Simulation summary

The reaction WCl4* + H2 → WHCl3* + HCl on amorphous HfO2 with 6.7 OH per nm², carrying the product of WCl5 → WCl4* + Cl* (1.19 nm² cell, gas at 10 Pa) was studied in transition-state theory on optB88-vdW//r2SCAN+rVV10 (remark: not checked against measurements; one patch of a glass that a learned potential made), where its Arrhenius activation energy of the reaction from the adsorbed state (250 °C) equals 1.19 eV, its log10 of the rate constant of the reaction from the adsorbed state in s⁻¹ (250 °C) equals -0.8, its log10 of the reverse rate constant in s⁻¹ (250 °C) equals 9.9, its Arrhenius activation energy of desorption of the gaseous product (250 °C) equals 0.43 eV, its log10 of the rate constant of desorption of the gaseous product in s⁻¹ (250 °C) equals 10.8 and its log10 of the reaction probability per collision (250 °C) equals -14.4.
Within transition-state theory on rev-vdW-DF2//r2SCAN+rVV10, the reaction O-[C3H9Si]* + AlHMe2 → O-AlHMe* + [C3H9Si]Me (AlHMe2 = hydridodimethylaluminium) at a full inhibitor layer of (dimethylamino)trimethylsilane (bound by SiMe3(NMe2) + H* → SiC3H9* + C2H7N; 0.7 per nm²) on methylated a-SiO2 representing SiOCH, with surface densities of 2.8 nm⁻² for Si-CH3 and 1.4 nm⁻² for OH (at a gas pressure of 10 Pa, in a 1.45 nm² simulation cell) (remark: not checked against measurements; one patch of a glass that a learned potential made; the slab may have a lower form; with estimated vibrations) is found to have a log10 of the net rate per site in s⁻¹, ignoring competing reactions (150 °C) of -10.5, a log10 of the net rate per site in s⁻¹, ignoring competing reactions (250 °C) of -9.0 and a log10 of the net rate per site in s⁻¹, ignoring competing reactions (350 °C) of -7.9.
The reaction Ru(C6H6)(chd) → C12H13Ru* + H* (by C-H scission; Ru(C6H6)(chd) = (benzene)(1,3-cyclohexadiene)ruthenium) on H/O/TiN(111) with a full O layer on the next-layer N sites and an H:O ratio of 1:3, H sitting on O (supercell area of 0.93 nm²) was studied in RPBE//r2SCAN+rVV10 (remark: r2SCAN+rVV10 missed its lab check on barriers; a higher saddle may lie on the way; a structure isn't fully relaxed; other bonds change too), where its activation barrier (from the adsorbed state) equals 3.60 eV and its transition-state energy (relative to the separated reactants) equals 3.79 eV.